DFT results

Au2Pt6PdNb3 (space group No. 8)
functional: r2SCAN
compression modulus: 231 GPa

(010) BiRh surface (space group No. 63)
functional: RPBE
ΔE_CO* (RPBE): -1.38 eV

V3FeN4 (space group No. 8)
functional: r2SCAN
largest local moment: 2.89 μB
μ_0M: 0.00 T
absolute DOS spin polarization at E_F: 0.00 %
FM stabilisation energy against the most favourable competing order: -36 meV per magnetic atom

(010) Au2PdRb2 surface (space group No. 64)
functional: r2SCAN+rVV10
surface energy per unit area: 0.35 J m⁻²